amorphous SiO<sub>2</sub> surface with 4.1 OH groups per nm², band of the C-C stretch of CH bonded to two C and Ru (mixed with the bend of CH bonded to two C and Ru; 3 modes per cell) at the reacting site before the step O-H* + O-Ru(EtCp)* → (O)2Ru* + EtCpH (earlier: Ru(EtCp)(dmpd) binds at O-H and loses dmpd as Hdmpd; dmpd = 2,4-dimethylpentadienyl), simulation cell of 1.5 nm² / rev-vdW-DF2 (remark: one small patch, and a learned potential made the glass) / mean internuclear distance r of the bonds taking part in the stretch: 1.440 Å